Calculated properties

gas-phase reaction BMe2(SH) → BMe2 + SH; a collision-limit estimate on r2SCAN-D4//PBE0-D3(BJ) (remark: not checked against measurements); common logarithm of an upper bound on the high-pressure-limit rate constant in s⁻¹ at 200 °C: -30.1; common logarithm of an upper bound on the high-pressure-limit rate constant in s⁻¹ at 300 °C: -21.6; common logarithm of an upper bound on the high-pressure-limit rate constant in s⁻¹ at 400 °C: -15.7
hexagonal GaN, Ga on the N site (GaN), charge 0, spin 1, about C3v symmetry, nucleus: Ga with 4 N at 1.93 to 1.96 Å, 4.98 Å from the atom with the most spin, mean of 6 alike; DD-PBE0 on HSE06 geometries; ⁶⁹Ga quadrupolar coupling constant CQ: -5.75 MHz; N↑ − N↓ in the atom's Voronoi cell: 0.009 electrons
a-Si3N4 with an areal density of 4.3 per nm² for NH2 and 4.3 per nm² for NH, reaction N-H* + SnCl4 → N-SnCl3* + HCl, in-plane cell area 1.16 nm², pressure of the gas 10 Pa; transition-state theory on r2SCAN+rVV10 (remark: this method missed its lab check on sticking probabilities; its edge-sharing tetrahedra may be unusually reactive; one patch of a glass that a learned potential made; the saddle may be that of another motion; the slab has a lower form); lg(r_net / s⁻¹) per site, competing pathways excluded, T = 150 °C: 3.5; lg(r_net / s⁻¹) per site, competing pathways excluded, T = 250 °C: 4.1; lg(r_net / s⁻¹) per site, competing pathways excluded, T = 350 °C: 4.1; lg(r_net / s⁻¹) per site, competing pathways excluded, T = 450 °C: 4.0
Si(100)-(2×1), with one H on each dimer atom, band of the scissor of CH2 bonded to two C (mixed with the antisymmetric deformation of CH3 bonded to C; one mode per cell) at the reacting site after the step Si-H* + Si(nPr)Cl3 → Si-Si(nPr)Cl2* + HCl, 1.2 nm² cell; r2SCAN+rVV10 (remark: the product may have lower forms); vibrational frequency in the harmonic approximation: 1471 cm⁻¹